{"formula": "Mo(CH2CHCH2)4* + H* → Mo(CH2CHCH2)3* + CH3CHCH2* on Mo(110)", "xc": "r2SCAN+rVV10//rev-vdW-DF2", "remark": "this method puts whole depositions too far uphill", "reaction energy (each species adsorbed separately) [eV]": -3.83}
{"formula": "bare Cu(111)", "case": "reaction Hf(NO3)4 → HfN4O12* (with its ring open) at a full inhibitor layer of aniline (bound by aniline → C6H6N* + ½ H2; 5.4 per nm²), less one molecule per cell,, 1.48 nm² cell", "xc": "optB88-vdW//r2SCAN+rVV10", "remark": "not checked against measurements", "reaction energy (from the separated reactants to the adsorbed products) [eV]": -0.40}
{"formula": "surface reaction AlClF_ads → AlCl_ads + F_ads on RhAl(110), Al/Rh termination", "xc": "r2SCAN+rVV10//rev-vdW-DF2", "remark": "this method puts whole depositions too far uphill", "reaction energy (each species adsorbed separately) [eV]": 0.69}
{"formula": "reaction CHNH2* → CNH2* + H* on Ru/Si-terminated CsCl-type RuSi(110)", "xc": "rev-vdW-DF2", "remark": "not checked against measurements", "reaction energy (each species adsorbed separately) [eV]": 0.06}
{"formula": "pristine Ru(0001)", "case": "reaction HfCp(NMe2)3 → Hf(C5H5)(NMe2)2* + NMe2* (HfCp(NMe2)3 = (cyclopentadienyl)tris(dimethylamido)hafnium) at a full inhibitor layer of butanal (bound by butanal → C4H7O* + ½ H2; 3.8 per nm²), less one molecule per cell,, surface cell area 1.57 nm²", "xc": "optB88-vdW//r2SCAN+rVV10", "remark": "not checked against measurements; the inhibitors move aside, over an unknown barrier", "reaction energy (from the separated reactants to the adsorbed products) [eV]": -1.27}
{"formula": "the reaction Ir(acac)(CO)* → Ir(CO)* + acac* on Si-terminated IrSi(011) (axes b < a < c)", "case": "acac: acetylacetonate", "xc": "RPBE//rev-vdW-DF2", "remark": "this method puts whole depositions too far uphill", "reaction energy (each species adsorbed separately) [eV]": 0.18}
{"formula": "Al–ligand bond scission on Al-terminated RuAl(100) (Al(N(CH3)2)F2* → AlF2* + N(CH3)2*)", "xc": "optB88-vdW//rev-vdW-DF2", "remark": "this method puts whole depositions too far uphill", "reaction energy (each species adsorbed separately) [eV]": 1.02}
{"formula": "(100) silicon with a 2×1 dimer reconstruction and every dimer atom singly H-terminated", "case": "etch step F2(g) → F (on a further Si and a further Si) + F (on the site's neighbour Si), with the surface's Si-Si parted (the first reaction of F2 near the Si-Si back bond of (*Si)2(*SiH)SiH; biaxially strained by +2%), cell area 1.23 nm²", "xc": "r2SCAN+rVV10", "remark": "not checked against measurements", "reaction energy (from the separated reactants to the product) [eV]": -5.73}
{"formula": "surface reaction NH2CH2CH2NH2_ads → NH2CH2CH2NH_ads + H_ads on NiAl(110), Al/Ni termination", "xc": "optB88-vdW//rev-vdW-DF2", "remark": "not checked against measurements", "reaction energy (each species adsorbed separately) [eV]": -0.03}
{"formula": "the reaction Ir(cyclo[C(CHCH3)CHCHCHCH])* → Ir* + cyclo[C(CHCH3)CHCHCHCH]* on Ir(111)", "xc": "rev-vdW-DF2", "remark": "this method puts whole depositions too far uphill", "reaction energy (each species adsorbed separately) [eV]": -0.03}
{"formula": "the reaction N(CH3)2* + NH3* → HN(CH3)2* + NH2* on W(110)", "xc": "r2SCAN+rVV10//rev-vdW-DF2", "remark": "not checked against measurements", "reaction energy (each species adsorbed separately) [eV]": -0.14}
{"formula": "Mo native oxide, modeled as a-MoO3 with 4.1 OH/nm²", "case": "reaction O-H* + HfCp2Cl2 → O-Hf(C5H5)2Cl* + HCl (HfCp2Cl2 = dichlorobis(cyclopentadienyl)hafnium), surface cell area 1.46 nm²", "xc": "rev-vdW-DF2//r2SCAN+rVV10", "remark": "not checked against measurements; one patch of a glass that a learned potential made", "reaction energy (from the separated reactants to the separated products) [eV]": -0.55}
{"formula": "ZnF2(110)", "case": "ligand transfer F* + Hhfac → hfac* + HF, which hands hfac to a top Zn atom (originally bonded to 5 F), 1.65 nm² supercell", "xc": "HSE06-D3(BJ)//r2SCAN+rVV10", "remark": "not checked against measurements; the product has a lower form", "reaction energy (from the separated reactants to the separated products) [eV]": -0.02}
{"formula": "the reaction BH2* → BH* + H* on Ni(111)", "xc": "rev-vdW-DF2", "remark": "not checked against measurements", "reaction energy (each species adsorbed separately) [eV]": -0.22}
{"formula": "decomposition of Zn(C2H5)* to Zn* + C2H5* over Co(0001)", "xc": "optB88-vdW//rev-vdW-DF2", "remark": "this method puts whole depositions too far uphill", "reaction energy (each species adsorbed separately) [eV]": 0.07}
{"formula": "the reaction H2O* → OH* + H* on Si/Ti-terminated C54-TiSi2(131) (axes a < b < c)", "xc": "RPBE//rev-vdW-DF2", "remark": "not checked against measurements", "reaction energy (each species adsorbed separately) [eV]": -0.54}
{"formula": "monoclinic ZrO2(-111), hydroxylated (4.5 bridging OH per nm²)", "case": "reaction O-H* + Hf(MeCp)2Me2 → O-Hf(MeCp)Me2* + MeCpH (Hf(MeCp)2Me2 = dimethylbis(methylcyclopentadienyl)hafnium), surface cell area 1.33 nm²", "xc": "HSE06-D3(BJ)//r2SCAN+rVV10", "remark": "not checked against measurements", "reaction energy (from the separated reactants to the adsorbed products) [eV]": -1.78, "reaction energy (from the separated reactants to the separated products) [eV]": -0.89, "reaction energy (from the separated reactants to the separated products, with the surface annealed) [eV]": -1.44, "desorption energy of the gaseous product [eV]": 0.88}
{"formula": "reaction Mo((CH3)3CN)N* → MoN* + (CH3)3CN* on Mo/N-terminated β-Mo2N(001)", "xc": "RPBE//rev-vdW-DF2", "remark": "this method puts whole depositions too far uphill; the program warned about an electronic state", "reaction energy (each species adsorbed separately) [eV]": 0.77}
{"formula": "methylated amorphous SiO2 with 2.8 Si-CH3/nm² and 1.4 OH/nm² (model of SiOCH)", "case": "reaction RuCpEt(CO)2 → Ru(C5H5)Et(CO)* + CO (RuCpEt(CO)2 = dicarbonyl(cyclopentadienyl)(ethyl)ruthenium) at a full inhibitor layer of bis(dimethylamino)dimethylsilane (bound by SiMe2(NMe2)2 + H* → SiC4H12N* + C2H7N; 0.7 per nm²), surface cell area 1.45 nm²", "xc": "ωB97M-V//r2SCAN+rVV10", "remark": "not checked against measurements; one patch of a glass that a learned potential made; the slab may have a lower form", "reaction energy (from the separated reactants to the adsorbed products) [eV]": 1.36, "reaction energy (from the separated reactants to the separated products) [eV]": 1.37}
{"formula": "the reaction TaCpN(CO)* → TaCpN* + CO* on N-terminated ε-TaN(10-11)", "xc": "optB88-vdW//rev-vdW-DF2", "remark": "this method puts whole depositions too far uphill", "reaction energy (each species adsorbed separately) [eV]": 0.07}
{"formula": "Nb(110) with 0.8 Cl per nm² on its terrace", "case": "etch step *Nb + *Cl → NbCl(g) (the Nb is an adatom, and takes Cl from the terrace), 1.23 nm² cell", "xc": "RPBE//r2SCAN+rVV10", "remark": "not checked against measurements; the open-shell product is less sure", "reaction energy (to the separated products) [eV]": 4.82}
{"formula": "the reaction NO* → N* + O* on Si-terminated hexagonal MoSi2(10-11)", "xc": "r2SCAN+rVV10//rev-vdW-DF2", "remark": "not checked against measurements", "reaction energy (each species adsorbed separately) [eV]": -2.42}
{"formula": "amorphous TiO2 with 4.1 OH per nm²", "case": "reaction O-H* + Hf(NMe2)4 → O-Hf(NMe2)3* + HNMe2 (Hf(NMe2)4 = tetrakis(dimethylamido)hafnium) at a full inhibitor layer of butylphosphonic acid (bound by BuPO3H2 + OH* → PC4H10O3* + H2O; 3.4 per nm²), less one molecule per cell,, 1.46 nm² cell", "xc": "rev-vdW-DF2//r2SCAN+rVV10", "remark": "not checked against measurements; one patch of a glass that a learned potential made; the reference layer relaxed to a lower form; the separated products may be too high", "reaction energy (from the separated reactants to the separated products) [eV]": 1.00}
{"formula": "Si(001)-2×1 with H background coverage around the reaction site and one Sn surface atom at the nearest like site not bonded to that site", "case": "reaction Cl* + H* → HCl(g) (recombinative desorption) at the two atoms of one dimer (Si-Cl and Si-H), 2.36 nm² supercell", "xc": "HSE06-D3(BJ)//r2SCAN+rVV10", "remark": "not checked against measurements", "reaction energy (to the separated products) [eV]": 3.03}
{"formula": "surface reaction HCOOH_ads → HCOO_ads + H_ads on single-crystal Rh(211)", "xc": "r2SCAN+rVV10//rev-vdW-DF2", "remark": "not checked against measurements; the slab's lower magnetic state isn't used", "reaction energy (each species adsorbed separately) [eV]": -0.97}
{"formula": "surface reaction SiI2_ads → SiI_ads + I_ads on NiSi(111), Ni/Si termination", "xc": "RPBE//rev-vdW-DF2", "remark": "not checked against measurements; the surface itself rearranges; a bond is so stretched that an adsorbate may be little more than its pieces", "reaction energy (each species adsorbed separately) [eV]": -0.93}
{"formula": "AlN(0001)-(2×2):H with N adatoms", "case": "reaction SiH4(g) + H* → SiH3* + H2(g) (exchange with a surface group; the molecule's H atom bonds to the surface group's H atom, and the rest of the molecule stays on the surface) at a surface N adatom, 1.00 nm² supercell", "xc": "r2SCAN+rVV10", "remark": "not checked against measurements; other bonds change too; the product isn't quite the equation's", "reaction energy (from the separated reactants to the separated products) [eV]": 2.36, "desorption energy of the gaseous product [eV]": 0.09}
{"formula": "hydrogen-free a-SiOC containing 9 at.% carbon (Si42C10O64 cell)", "case": "reaction Si-O + HF → Si-F + H-O of one molecule with one Si-O bond, for one 1.67 Å Si–O bond chosen for its low-energy transition state, attacked Si coordinated by 4 O, leaving O by 2 Si, Si–O–Si angle 133°", "xc": "r2SCAN+rVV10", "remark": "this method missed its lab check on reaction energies; the glass is a bond-switching model", "reaction energy (from the free gas and the empty glass, negative if favourable) [eV]": -1.85}
{"formula": "amorphous Si:H at 10 at.% H concentration (cell composition H12Si108)", "case": "reaction Si-Si + NH3 → Si-NH2 + H-Si of one molecule with one Si-Si bond, at one representative 2.37 Å bond, attacked Si coordinated to 4 Si, leaving Si coordinated to 4 Si at 90°, 96° and 116° to that bond", "xc": "r2SCAN on r2SCAN+rVV10 geometries", "remark": "the same calculation in r2SCAN+rVV10 missed its lab check on reaction energies; a learned potential made the glass; other bonds change too; some cells of the glass have a lower form", "reaction energy (from the free gas and the empty glass, negative if favourable) [eV]": 1.02}